Within rev-vdW-DF2, the reaction H2* + Cl* → HCl* + H* on Si-terminated NiSi2(111) precovered with 9.5 Cl per nm² (slab cell with a surface area of 1.15 nm²) (remark: this method missed its lab check on clean surfaces' barriers; the barrier may be too high, as the path starts above the reactants' lowest state; the surface itself rearranges; the layer rearranges into a higher form than its reference, and a lower one may exist; DFT didn't follow the whole path) is found to have a change in transition-state energy from the clean surface, with both energies relative to the gas of 1.75 eV.
Within rev-vdW-DF2, the bond-breaking step CH₃OH* → CH₃* + OH* on Ru(0001) with a pre-adsorbed PhEt layer of 1.3 nm⁻² (1.59 nm² cell, PhEt: ethylbenzene) (remark: this method missed its lab check on clean surfaces' barriers; only an estimate, as no saddle converged; the clean surface's cell may differ in width) is found to have a change in transition-state energy from the clean surface, with both energies relative to the gas of -0.49 eV.
TiBr₄* + H* ⟶ TiBr₃* + HBr* over the Si-terminated C54-phase TiSi₂(111) slab precovered with 17.6 H atoms per nm² (slab cell with a surface area of 1.36 nm²) was studied in optB88-vdW//rev-vdW-DF2 (remark: the same calculation in rev-vdW-DF2 missed its lab check on clean surfaces' barriers; the layer has a lower arrangement that the search missed; the barrier may be too high, as the path starts above the reactants' lowest state; the surface itself rearranges; the layer rearranges into a higher form than its reference, and a lower one may exist; the search may have missed a lower arrangement of the layer; may include a further rebuilding of the surface; the path's real top is probably higher; only an estimate, as no saddle converged; it binds differently on the clean surface), where its change in transition-state energy from the clean surface, with both energies relative to the gas equals 1.52 eV.
the reaction CH3CH(CH3)OH* → CH3CH(CH3)O* + H* on Rh(111) precovered with 2.5 Me-amd per nm² (1.57 nm² cell, Me-amd: N,N'-dimethylacetamidinate) was studied in RPBE//rev-vdW-DF2 (remark: it binds differently on the clean surface; the clean surface's cell may differ in width), where its change in transition-state energy from the clean surface, with both energies relative to the gas equals 0.61 eV.
Within rev-vdW-DF2, Ir(CH₂CCH₂)(CO)₃* → Ir(CO)₃* + CH₂CCH₂* on CH₃C-precovered Ir(111) (6.2 CH₃C/nm²) (slab cell with a surface area of 1.61 nm²) (remark: this method missed its lab check on clean surfaces' barriers; the clean surface's cell may differ in width) is found to have a change in transition-state energy from the clean surface, with both energies relative to the gas of 1.47 eV.
Within r2SCAN+rVV10//rev-vdW-DF2, the reaction Si3H8* → SiH3SiH2SiH2* + H* on Si-terminated tetragonal MoSi2(112) precovered with 3.6 (Cp) per nm² (slab cell with a surface area of 1.65 nm²) (remark: the same calculation in rev-vdW-DF2 missed its lab check on clean surfaces' barriers; the layer rearranges into a higher form than its reference, and a lower one may exist; the search may have missed a lower arrangement of the layer; the clean surface's cell may differ in width; it binds differently on the clean surface) is found to have a change in transition-state energy from the clean surface, with both energies relative to the gas of 0.88 eV.
Within rev-vdW-DF2, the reaction Ni(CH2CHCH2)2* → Ni(CH2CHCH2)(CH2CHCH)* + H* on Al/Ni-terminated NiAl(110) precovered with 6.4 CH3 per nm² (0.94 nm² cell) (remark: this method missed its lab check on clean surfaces' barriers; the barrier may be far too high, as the path may not begin at the reactant's lowest pose; it binds differently on the clean surface) is found to have a change in transition-state energy from the clean surface, with both energies relative to the gas of 0.94 eV.
the surface reaction N₂O(ad) → NO(ad) + N(ad) on ethylbenzene-modified Mo(110) (1.7 molecules nm⁻²) (1.75 nm² cell, PhEt: ethylbenzene) was studied in rev-vdW-DF2 (remark: this method missed its lab check on clean surfaces' barriers; the search may have missed a lower arrangement of the layer; the clean surface's cell may differ in width; the clean surface's value is doubtful), where its change in transition-state energy from the clean surface, with both energies relative to the gas equals -0.08 eV.
the dissociation of adsorbed SiHCl₃ into adsorbed SiCl₃ and H on CH₂CHCH₂-precovered Ni/Si-terminated NiSi(111) (1.7 CH₂CHCH₂/nm²) (slab cell with a surface area of 1.16 nm²) was studied in RPBE//rev-vdW-DF2, where its change in transition-state energy from the clean surface, with both energies relative to the gas equals -0.02 eV.
Within RPBE//rev-vdW-DF2, the reaction Si3H8* → SiH3SiH2* + SiH3* on Co/Si-terminated CoSi(100) precovered with 1.9 (EtCp) per nm² (slab cell with a surface area of 1.56 nm²) (remark: the clean surface's cell may differ in width) is found to have a change in transition-state energy from the clean surface, with both energies relative to the gas of 0.89 eV.
Within optB88-vdW//rev-vdW-DF2, the reaction SiH3N(CH3)2* → N(CH3)2* + SiH3* on Si-terminated CoSi2(111) precovered with 3.4 acac per nm² (1.49 nm² cell, acac: acetylacetonate) (remark: the same calculation in rev-vdW-DF2 missed its lab check on clean surfaces' barriers; the layer has a lower arrangement that the search missed; the surface itself rearranges; counts from the reactant's rearranged layer; the top may be too high, as its layer is in a higher form than the reactant's; it binds differently on the clean surface; the clean surface's cell may differ in width; the clean surface's value is doubtful) is found to have a change in transition-state energy from the clean surface, with both energies relative to the gas of 1.49 eV.
Within RPBE//rev-vdW-DF2, the reaction AlH3(N(CH3)3)* → AlH2(N(CH3)3)* + H* on Al-terminated RuAl(100) precovered with 3.1 (Cp) per nm² (slab cell with a surface area of 1.61 nm²) (remark: the clean surface's cell may differ in width) is found to have a change in transition-state energy from the clean surface, with both energies relative to the gas of 1.79 eV.
the reaction Cu(hfac)(cod)* → Cu(hfac)* + cod* on Al-terminated θ-CuAl2(001) precovered with 21.9 Cu per nm² (1.83 nm² cell, cod: 1,5-cyclooctadiene, hfac: hexafluoroacetylacetonate) was studied in RPBE//rev-vdW-DF2 (remark: the barrier may be far too high, as the path may not begin at the reactant's lowest pose; counts from the reactant's rearranged layer; the top may be too high, as its layer is in a higher form than the reactant's; the layer is metastable; only an estimate, as no saddle converged; it binds differently on the clean surface), where its change in transition-state energy from the clean surface, with both energies relative to the gas equals 0.85 eV.
the reaction SiH3Cl* → SiH3* + Cl* on Si-terminated Mo3Si(110) precovered with 8.9 Cl per nm² (1.35 nm² cell) was studied in r2SCAN+rVV10//rev-vdW-DF2 (remark: the same calculation in rev-vdW-DF2 missed its lab check on clean surfaces' barriers; the saddle has no imaginary mode on a rigid slab; the layer rearranges into a higher form than its reference, and a lower one may exist; DFT didn't follow the whole path; it binds differently on the clean surface), where its change in transition-state energy from the clean surface, with both energies relative to the gas equals 3.95 eV.
the reaction H2O* + O* → 2 OH* on Si-terminated TaSi2(10-12) precovered with 11.8 O per nm² (slab cell with a surface area of 1.53 nm²) was studied in RPBE//rev-vdW-DF2 (remark: the layer has a lower arrangement that the search missed; the surface itself rearranges; the layer rearranges into a lower form than its reference; the barrier may be too low, as DFT didn't follow the whole path), where its change in transition-state energy from the clean surface, with both energies relative to the gas equals -0.45 eV.
the reaction Ti(cyclo[CCHCHCHCH])* → Ti* + cyclo[CCHCHCHCH]* on Al-terminated γ-TiAl(110) precovered with 15.3 Al per nm² (slab cell with a surface area of 1.37 nm²) was studied in r2SCAN+rVV10//rev-vdW-DF2 (remark: the same calculation in rev-vdW-DF2 missed its lab check on clean surfaces' barriers; the barrier may be far too high, as the path may not begin at the reactant's lowest pose; the energy of spin polarization is rev-vdW-DF2's; only an estimate, as no saddle converged; the slab's lower magnetic state isn't used), where its change in transition-state energy from the clean surface, with both energies relative to the gas equals -0.86 eV.
Within optB88-vdW//rev-vdW-DF2, the dissociation of adsorbed H₂ into 2 adsorbed H on Si-terminated tetragonal WSi₂(112) precovered with Cl at 9.6 atoms/nm² (slab cell with a surface area of 1.24 nm²) (remark: the same calculation in rev-vdW-DF2 missed its lab check on clean surfaces' barriers; the barrier may be far too high, as the path may not begin at the reactant's lowest pose; the saddle has no imaginary mode on a rigid slab; the surface itself rearranges; counts from the reactant's rearranged layer; the search may have missed a lower arrangement of the layer; may include a further rebuilding of the surface; DFT didn't follow the whole path; it binds differently on the clean surface) is found to have a change in transition-state energy from the clean surface, with both energies relative to the gas of 0.00 eV.
the reaction Ru(dmbd)* → Ru(CH3C(CH)C(CH2)CH3)* + H* on Ru/Si-terminated CsCl-type RuSi(110) precovered with 14.4 Si per nm² (0.97 nm² cell, dmbd: 2,3-dimethylbutadiene) was studied in RPBE//rev-vdW-DF2 (remark: the barrier may be too high, as the path starts above the reactants' lowest state; the surface itself rearranges; the layer rearranges into a higher form than its reference, and a lower one may exist; the barrier may be too low, as DFT didn't follow the whole path; it binds differently on the clean surface), where its change in transition-state energy from the clean surface, with both energies relative to the gas equals -0.57 eV.
the reaction Ni(CH2CHCH2)(Cp)* → Ni(CH2CHCH2)* + (Cp)* on Ni-terminated δ-Ni2Si(100) (axes b < a < c) precovered with 1.9 CH2CHCH2 per nm² (slab cell with a surface area of 1.05 nm²) was studied in rev-vdW-DF2 (remark: this method missed its lab check on clean surfaces' barriers; the layer rearranges into a higher form than its reference, and a lower one may exist; it binds differently on the clean surface), where its change in transition-state energy from the clean surface, with both energies relative to the gas equals 1.15 eV.
the reaction SiH3CH3* → SiH2CH3* + H* on Si-terminated PtSi(011) (axes b < a < c) precovered with 4.4 PF3 per nm² (slab cell with a surface area of 1.58 nm²) was studied in RPBE//rev-vdW-DF2 (remark: the layer has a lower arrangement that the search missed; counts from the reactant's rearranged layer; the search may have missed a lower arrangement of the layer), where its change in transition-state energy from the clean surface, with both energies relative to the gas equals 0.58 eV.